Task: estimate the r2SCAN result for a pair made of the hydrogen interstitial and the fluorine interstitial in m-HfO₂ (total magnetic moment 1 μB for q = -1 and 0 μB for q = -2, metastable configuration at q = -1) (remark: one charge is never the lowest (negative U); the pair isn't bound at some charges; this method missed its lab check).
Answer: (-1/-2) CTL above the VBM 2.07 eV and (-1/-2) CTL below the CBM 2.51 eV

Q: What does DD-r²SCAN give for tellurium substituting for oxygen in monoclinic ZrO₂ in P2₁/c, #14 (4-fold Zr-coordinated O site, mean distance 2.21 Å, total magnetic moment 0 μB for q = +6 and 1 μB for q = +5) (remark: it has rearranged away from the named sites; one charge is never the lowest (negative U); an unsure charge correction)?
A: The (+6/+5) CTL above the VBM is 1.78 eV and the (+6/+5) CTL below the CBM is 4.23 eV.

Task: estimate the rev-vdW-DF2 result for an adatom of Al on free-standing monolayer InSe (remark: depends on the cell's size; the same atoms are lower as another defect; such values missed their lab check).
Answer: (0/-1) CTL above the VBM 2.12 eV, (0/-1) CTL below the CBM -0.65 eV and position of the 0/-1 defect transition level relative to E_vac -4.04 eV

Task: estimate the r²SCAN with HSE06 band edges + a hydrogenic model with r²SCAN's band mass result for the chlorine interstitial in diamond cubic Si (remark: a lower state may be missing).
Answer: (+1/0) CTL above the VBM 1.11 eV and (+1/0) CTL below the CBM 0.03 eV

Task: estimate the G0W0 from r²SCAN + r²SCAN+rVV10 relaxation energies result for carbon substituting for molybdenum in 2H-MoS₂ in P6₃/mmc, #194 (remark: a charge may not be stable; not converged with the cell's size; not checked against measurements).
Answer: (-1/-2) CTL above the VBM 1.21 eV

Task: estimate the r²SCAN with HSE06 band edges result for the tungsten interstitial in cubic CaF₂ in Fm-3m, #225 (remark: a lower state may be missing; the guest may have taken a host atom's site; spin-orbit coupling matters here, and is left out; less sure for a partly filled d or f shell; an unsure finite-size correction; the carriers may be the host's own; a charge may not be stable; the host's gap may be too narrow).
Answer: (+5/+4) CTL above the VBM 1.15 eV and (+5/+4) CTL below the CBM 8.30 eV

Task: estimate the G0W0 from r²SCAN + r²SCAN+rVV10 relaxation energies result for interstitial Mo in AlSb in F-43m (remark: a lower state may be missing; spin-orbit coupling matters here, and is left out; less sure for a partly filled d or f shell; not converged with the cell's size; not checked against measurements).
Answer: (+1/0) CTL above the VBM 0.62 eV

Task: estimate the r2SCAN result for Ru on Zn's site in wurtzite ZnO in P63mc (in its lowest form at each charge) (remark: not checked against measurements).
Answer: (+2/+1) CTL above the VBM 0.69 eV, pressure dependence of the (+2/+1) level above EV, d(ET − EV)/dP -14 meV/GPa and ∂(E_CBM − ε(+2/+1))/∂P 24 meV/GPa

Task: estimate the HSE06 result for carbon substituting for yttrium in bixbyite Y₂O₃ (Wyckoff 24d, CN = 6 (O), d_avg = 2.28 Å) (remark: a charge may not be stable; the carriers may be the host's own; the host's gap may be too narrow; this method missed its lab check).
Answer: (-2/-3) CTL above the VBM 5.25 eV and (-2/-3) CTL below the CBM 0.41 eV

Q: What does r²SCAN+rVV10 with HSE06 band edges give for antimony substituting for boron in h-BN in P6₃/mmc, #194 (remark: a charge may not be stable; an unsure finite-size correction; the host's gap may be too narrow)?
A: The (+2/+1) CTL above the VBM is 0.17 eV and the (+2/+1) CTL below the CBM is 5.35 eV.

Q: What does HSE06 give for Ir_W point defect in suspended monolayer 2H-WSe₂ (remark: such values missed their lab check)?
A: The (0/-1) CTL above the VBM is 1.43 eV, the (0/-1) CTL below the CBM is 0.65 eV, the position of the 0/-1 defect transition level relative to E_vac is -4.05 eV, the (-1/-2) CTL above the VBM is 2.43 eV, the (-1/-2) CTL below the CBM is -0.36 eV and the position of the -1/-2 defect transition level relative to E_vac is -3.04 eV.

Q: What does r²SCAN with HSE06 band edges + a polaron self-interaction correction give for strontium substituting for gallium in β-Ga₂O₃ (at the 4i position with 6 O nearest neighbours at 2.00 Å on average) (remark: the host's gap may be too narrow; this method missed its lab check)?
A: The (0/-1) CTL above the VBM is 1.34 eV and the (0/-1) CTL below the CBM is 2.85 eV.

Q: What does HSE06 give for N2 on Te's site in free-standing monolayer 2H-MoTe2 (remark: such values missed their lab check)?
A: The (0/-1) CTL above the VBM is 1.06 eV, the (0/-1) CTL below the CBM is 0.51 eV and the position of the 0/-1 defect transition level relative to E_vac is -4.16 eV.

Q: What does r2SCAN give for an Al atom inserted into amorphous Al₃O₃N (averaged over cells with only the lowest-energy site of each counted) (remark: not checked against measurements; a learned potential made the glass; a charge between them is left out, as it didn't stay on the guest)?
A: The (+3/+1) CTL above the VBM is 2.37 eV.

Q: What does HSE06 give for manganese substituting for indium in zincblende InAs (remark: spin-orbit coupling matters here, and is left out; may be too deep; less sure for a partly filled d or f shell; this method missed its lab check)?
A: The (0/-1) CTL above the VBM is 0.13 eV and the (0/-1) CTL below the CBM is 0.30 eV.
Experimentally, InAs (F-43m) has a defect level above the valence band of 17 meV (for Mn, acceptor, InMnAs alloy film, lowered by acceptor concentration of 1.5e18 cm-3).

Task: estimate the DD-RSH-CAM result for yttrium substituting for silicon in zincblende GeSi (remark: not converged with the cell's size; a charge may not be stable; this method missed its lab check).
Answer: (+1/0) CTL above the VBM 0.23 eV, (+1/0) CTL below the CBM 0.78 eV, (0/-1) CTL above the VBM 0.31 eV and (0/-1) CTL below the CBM 0.69 eV

Q: What does HSE06 give for a substitutional silver atom in diamond (C) (remark: less sure for a partly filled d or f shell; the host's gap may be too narrow)?
A: The (+2/+1) CTL above the VBM is 0.38 eV, the (+2/+1) CTL below the CBM is 4.92 eV, the (+1/0) CTL above the VBM is 1.42 eV, the (+1/0) CTL below the CBM is 3.88 eV, the (0/-1) CTL above the VBM is 3.37 eV and the (0/-1) CTL below the CBM is 1.92 eV.

Q: What does DD-RSH-CAM give for the arsenic interstitial in zincblende CdS in F-43m, #216 (remark: a lower state may be missing; this method missed its lab check)?
A: The (+1/0) CTL above the VBM is 1.94 eV and the (+1/0) CTL below the CBM is 0.74 eV.

Q: What does r²SCAN with HSE06 band edges give for germanium substituting for barium in rhombohedral BaTiO₃ in R3m, #160 (remark: the host's gap is unsure)?
A: The (+2/0) CTL above the VBM is 1.72 eV and the (+2/0) CTL below the CBM is 2.24 eV.

Task: estimate the r²SCAN with HSE06 band edges result for the phosphorus interstitial in rocksalt MgO (remark: a lower state may be missing; the guest may have taken a host atom's site; the host's gap may be too narrow).
Answer: (-1/-3) CTL above the VBM 6.03 eV and (-1/-3) CTL below the CBM 0.51 eV

Q: What does dielectric-dependent range-separated hybrid r²SCAN give for substitutional Mo on the W site with an adjacent H adatom in freestanding single-layer 2H-WS₂ (remark: such values missed their lab check)?
A: The (0/-1) CTL above the VBM is 2.37 eV, the (0/-1) CTL below the CBM is 0.56 eV and the position of the 0/-1 defect transition level relative to E_vac is -4.06 eV.

Q: What does r²SCAN+rVV10 + spin-orbit coupling give for Ag replacing one Pd atom in isolated 1L pentagonal PdSe₂ (remark: such values missed their lab check)?
A: The (+1/0) CTL above the VBM is 0.16 eV, the (+1/0) CTL below the CBM is 1.45 eV, the position of the +1/0 defect transition level relative to E_vac is -5.45 eV, the (0/-1) CTL above the VBM is 1.47 eV, the (0/-1) CTL below the CBM is 0.13 eV and the position of the 0/-1 defect transition level relative to E_vac is -4.13 eV.

Q: What does HSE06 give for boron substituting for indium in rhombohedral ZnInGaO₄ in R3m, #160 (remark: the carriers may be the host's own; a charge may not be stable; the host's gap may be too narrow)?
A: The (+2/0) CTL above the VBM is 0.83 eV and the (+2/0) CTL below the CBM is 2.21 eV.

Q: What does r²SCAN+rVV10 + spin-orbit coupling give for nickel interstitial embedded in the layer of an unsupported 1T-PtSe₂ monolayer (remark: such values missed their lab check)?
A: The (0/-1) CTL above the VBM is 1.08 eV, the (0/-1) CTL below the CBM is 0.32 eV and the position of the 0/-1 defect transition level relative to E_vac is -4.68 eV.